DFT results

[a mean-field microkinetic model on rev-vdW-DF2 (worse than guessing on published processes)] thermal ALD of molybdenum films on the Mo(110) substrate by sequential exposures to [Mo(acac)3] and HCOOH, doses: 10 Pa for 2 s then 100 Pa for 10 s, with 5 s purges, acac: acetylacetonate (remark: this model missed its lab check; the precursor already loosens a ligand as it lands; the model has no sink for the precursor's carbon, so any that stays limits growth; saturation is unsure, as dense layers rebuild the surface; self-limited growth, with solid MoO2 favoured): net per-cycle Mo growth at 300 °C = 0.79 atoms/nm², net per-cycle Mo growth at 400 °C = 1.3 atoms/nm²